cobalt dichloride (C2/m, monoclinic), neutral V_{Co} defect, simulation box of 36 atoms by DFT-r2SCAN → total magnetic moment per cell 5 μB, highest spin moment of any atom 2.695 μB
B20 cobalt monosilicide (P213, cubic), Al_{Si} defect, 1 out of 16 by DFT-PBEsol (remark: doubtful) → total magnetic moment per cell 0.210 μB, highest spin moment of any atom 0.018 μB
M'-yttrium orthotantalate, neutral V_{Y} defect, simulation box of 24 atoms by rev-vdW-DF2 → total magnetic moment per cell 3.001 μB, highest spin moment of any atom 0.425 μB
SnGeSiN4 (Pm, monoclinic), substitutional vanadium impurity at the tin site (site 1 of 2), 1 out of 4 by DFT-PBE → total magnetic moment per cell 0.997 μB, highest spin moment of any atom 0.643 μB
ordered Ge0.5Sn0.5O2 (P21/c, monoclinic), neutral V_{Ge} defect, simulation box of 36 atoms by DFT-r2SCAN → total magnetic moment per cell 4 μB, highest spin moment of any atom 0.591 μB
ordered In0.5Al0.5As0.5P0.5 (P3m1, trigonal), neutral P_{i} defect, simulation box of 36 atoms by revTPSS (remark: doubtful: the moment doesn't fit the electron count, so bands are partly filled on this k-mesh) → total magnetic moment per cell 0.753 μB, highest spin moment of any atom 0.148 μB
β-trilithium arsenate, Cl_{O} defect (site 3 of 3), 1 out of 16 by r2SCAN+rVV10 → total magnetic moment per cell 1 μB, highest spin moment of any atom 0.146 μB
distrontium titanate (Immm, orthorhombic), neutral V_{Ti} defect, 35-atom simulation cell, -0.75% equibiaxial strain parallel to (100) by DFT-PBEsol → total magnetic moment per cell 4 μB, highest spin moment of any atom 0.590 μB
ordered Sn0.5Ge0.25Si0.25O2 (Cmm2, orthorhombic), Bi_{Sn} defect (site 2 of 2), 1 out of 4 by DFT (LDA) (remark: doubtful) → total magnetic moment per cell 0.253 μB, highest spin moment of any atom 0.082 μB
ordered W0.25Mo0.75Se1.5Te0.5 (P3m1, trigonal), Br_{Te} defect (site 1 of 2), 1 out of 6 by PBE+D3(BJ) (remark: doubtful) → total magnetic moment per cell 0.250 μB, highest spin moment of any atom 0.059 μB
AlGaZnO4 (Imma, orthorhombic), Sb_{Zn} defect, 1 out of 4 by r2SCAN+rVV10 → total magnetic moment per cell 1 μB, highest spin moment of any atom 0.098 μB
α-lithium iodate, neutral F_{i} defect, simulation box of 30 atoms by DFT-PBE (remark: doubtful) → total magnetic moment per cell 0.118 μB, highest spin moment of any atom 0.066 μB
HfO2 (P42/nmc), N substituting for O, 1 in 16 by DFT-PBE → total magnetic moment per cell 1 μB, highest spin moment of any atom 0.691 μB
aluminium nitride, C_{N} defect, 6.25% C substitution by DFT-PBEsol → total magnetic moment per cell 1 μB, highest spin moment of any atom 0.175 μB
Sn2PtS4Se2, Sb_{Se} defect in a sheet, 1 out of 6 by DFT-HSE06 (remark: doubtful) → total magnetic moment per cell 1 μB
α-TiNBr (Pmmn), S substituting for Br, 25% S by SCAN (remark: doubtful: the moment doesn't fit the electron count, so bands are partly filled on this k-mesh) → total magnetic moment per cell 0.847 μB, highest spin moment of any atom 0.417 μB
K3Ca2SbO6 (Fddd, orthorhombic), neutral V_{Ca} defect, simulation box of 24 atoms by DFT-PBEsol → total magnetic moment per cell 2 μB, highest spin moment of any atom 0.252 μB
ordered Mg0.25Zn0.75O (Pm, monoclinic), N_{O} defect (site 3 of 4), 6.25% N substitution by DFT-PBEsol → total magnetic moment per cell 1 μB, highest spin moment of any atom 0.345 μB
BaCrO2 (P4/mmm, tetragonal), Bi_{Cr} defect, 1 out of 8 by PBEsol+U → total magnetic moment per cell 3 μB, highest spin moment of any atom 3.524 μB
rutile ZnF2 (P42/mnm), neutral F interstitial, 24-atom cell by r2SCAN+D3(BJ) → total magnetic moment per cell 1 μB, highest spin moment of any atom 0.460 μB
ordered Mg0.8Zn0.2O (R-3m, rhombohedral), Ag_{Mg} defect (site 2 of 2), 1 out of 16 by DFT-PBE → total magnetic moment per cell 1 μB, highest spin moment of any atom 0.365 μB
Ga5AlAs6 (P3m1, trigonal), Zn_{Ga} defect (site 3 of 5), 1 out of 20 by DFT-PBEsol (remark: doubtful) → total magnetic moment per cell 0.273 μB, highest spin moment of any atom 0.017 μB
rhombohedral perovskite potassium niobium oxide, Sr_{K} defect, 25% Sr substitution by vdW-DF-cx (remark: doubtful) → total magnetic moment per cell 0.000 μB, highest spin moment of any atom 0.000 μB
antifluorite K2O (Fm-3m), Cl substituting for O, 1 in 8 by DFT-r2SCAN (remark: doubtful) → total magnetic moment per cell 0.099 μB, highest spin moment of any atom 0.001 μB
GaB2As3 (P3m1, trigonal), Si_{B} defect (site 1 of 2), 1 out of 8 by SCAN (remark: doubtful) → total magnetic moment per cell 0.444 μB, highest spin moment of any atom 0.022 μB
CdH2O2 (P-3m1, trigonal), neutral V_{H} defect, simulation box of 30 atoms by r2SCAN+rVV10 → total magnetic moment per cell 1 μB, highest spin moment of any atom 0.627 μB
MnHg2S3 (I-4m2, tetragonal), Tl_{Hg} defect, 1 out of 8 by DFT-r2SCAN (remark: doubtful) → total magnetic moment per cell 0.037 μB, highest spin moment of any atom 4.018 μB
ordered Sc0.75Al0.25N (Pmmm, orthorhombic), neutral V_{Al} defect, biaxial ε∥ = +0.75% in (100) ({110} in cubic indices), 32 atoms/cell by DFT-HSE06 (remark: doubtful) → total magnetic moment per cell 0.249 μB, highest spin moment of any atom 0.048 μB
GeSi3 (P3m1), neutral Ge vacancy (site 1 of 3), 48-atom cell by AM05 (remark: doubtful) → total magnetic moment per cell 0.110 μB, highest spin moment of any atom 0.019 μB
TlGaSSe (P-6m2, hexagonal), As_{S} defect, 1 out of 8 by RPBE (remark: doubtful) → total magnetic moment per cell 0.323 μB, highest spin moment of any atom 0.030 μB
dimagnesium silicate (P-3m1, trigonal), N_{O} defect (site 2 of 2), 12.5% N substitution by DFT-PBEsol → total magnetic moment per cell 1 μB, highest spin moment of any atom 0.491 μB
ordered CdS0.2Te0.8 (Cm, monoclinic), I_{Te} defect (site 2 of 4), 1 out of 12 by DFT-HSE06 (remark: doubtful) → total magnetic moment per cell 0.000 μB, highest spin moment of any atom 0.000 μB